Simulation summary

Within ωB97M-V//ωB97X-D3(BJ), the gas-phase ion-pair formation e⁻ + Rh(iPr-amd)(CO) → Rh(CO)⁻ + iPr-amd⁺ (rearranged) + e⁻ (iPr-amd: N,N'-diisopropylacetamidinato) (remark: not checked against measurements) is found to have a thermodynamic threshold (T = 0 K) of 7.80 eV.

the fcc Al Σ5(210)[001] symmetric tilt grain boundary with substitutional Pb (one Pb atom per 0.18 nm² of boundary, pulled along its normal at 0 K with the lateral lattice held, 32-site bicrystal 4.0 Å across at its narrowest with boundaries 15 Å apart) was studied in r²SCAN (remark: not checked against measurements; usually a few % past an instability), where its theoretical tensile strength from the maximum of the normal stress–strain curve equals 5.2 GPa.

Within r²SCAN, an O atom (bonded to 3 In and 1 Ga at 1.96 to 2.19 Å) in amorphous In-Ga-Zn oxide (In:Ga:Zn = 2:1:1) (defect-free, quenched sample 2) (remark: such values missed their lab check; a learned potential made the glass; the sign means little, as η is near 1) is found to have a ¹⁷O quadrupolar coupling constant C_Q of 2.32 MHz and an asymmetry parameter η of the electric field gradient tensor of 0.95.

Within rev-vdW-DF2, the elementary step IrHCl2* + * → IrCl2* + H* on Ir(111) is found to have an Ir-H bond length in the transition state (breaking bond) of 2.56 Å, a ν‡ (magnitude of the imaginary frequency, fixed slab) of 61 1/cm, a net adsorbate charge at the transition state from Bader analysis of -0.24 e and a zero-point vibrational energy correction to the forward reaction barrier of -0.03 eV.

Within CCSD(T)//ωB97X-D3(BJ), the gas-phase dissociation Ga(NMe2) → Ga + NMe2 (remark: not checked against measurements) is found to have a bond strength (BDE, 0 K) of 3.19 eV.

Within r²SCAN ΔSCF, a Si atom (bonded to 2 O at 1.64 to 1.65 Å and 4 Mo at 2.55 to 2.98 Å; 2.0 Å into the amorphous SiO2 from the electrode's outer plane) in a stack of sandwich of non-crystalline SiO2 between molybdenum (110) slabs enriched in oxygen by 1.8 atoms per nm² (remark: atoms' shifts narrowly missed their lab check; one small model of the interface; the stack has a lower, rebuilt form; the shift's zero is unsure by a few tenths of an eV; the frozen core made Si's shifts 12% too large in test molecules) is found to have an E_B − ⟨E_B⟩ for Si 2p (average taken in amorphous SiO2, 3–5.5 Å from the metal) of -3.08 eV.

The reaction Si2H6(g) → Si2H5* + H* (dissociative adsorption) at the two atoms of one dimer (bare Si and bare Si) on clean Ge(001)-2×1 whose outermost atomic layer is Si (2.56 nm² cell) was studied in transition-state theory on HSE06-D3(BJ)//r²SCAN+rVV10 (remark: r2SCAN+rVV10 missed its lab check on barriers), where its log10 r (r in s⁻¹ per free site), from the gas phase at 1 Torr and 500 °C equals 4.6, its log10[k(300 °C)/s⁻¹], starting from the adsorbed state equals 9.9, its log10[k(400 °C)/s⁻¹], starting from the adsorbed state equals 10.2 and its log10[k(500 °C)/s⁻¹], starting from the adsorbed state equals 10.4.

Within r²SCAN-D4//ωB97X-D3(BJ), the gas-phase dissociative electron attachment e⁻ + InH(OiPr) → In(OiPr) + H⁻ (remark: not checked against measurements) is found to have a thermodynamic threshold (T = 0 K) of 0.35 eV.

A suspended (111)-oriented film, 1.76 nm in thickness, of Rh (rhodium metal) (Fm-3m, #225) (8 atomic layers) was studied in PBEsol on rescaled r²SCAN geometries (remark: not checked against measurements; the relaxation wasn't fully converged), where its energy per atom relative to the bulk crystal at 0 K equals 0.232 eV/atom and its energy relative to bulk, normalised to the nominal surface area (T = 0 K) equals 2.41 J/m^2.

An N atom (bonded to N and C, and to Cu of the surface) of intact adsorbed benzotriazole on pristine copper (111) substrate (coverage 1.14 per nm²) was studied in PBEsol ΔSCF on r²SCAN+rVV10 geometries (remark: its lab check passed, but had no case like this), where its binding energy of the N 1s photoemission line (zero at the Fermi level, calibrated using one measured line) equals 399.56 eV.

Within LAK on r²SCAN geometries, an O atom (bonded to 1 In, 1 Ga and 2 Zn; 3.66 Å from the defect) at interstitial H (charge +1; as a hydroxyl; nearest metals Zn at 2.4 Å, Ga at 2.5 Å, In at 2.8 Å, In at 2.9 Å and Zn at 2.9 Å) in InGaZnO4 in the amorphous state (remark: such values missed their lab check; a learned potential made the glass; includes a lasting rearrangement of the glass) is found to have a ¹⁷O quadrupolar coupling constant C_Q of -1.79 MHz.

Co(CH2CHCH2)(CO)(ads) → Co(CH2CHCH2)(ads) + CO(ads) on Co(0001) was studied in rev-vdW-DF2 (remark: this method puts whole depositions too far uphill), where its reaction energy with each species adsorbed separately equals 0.12 eV.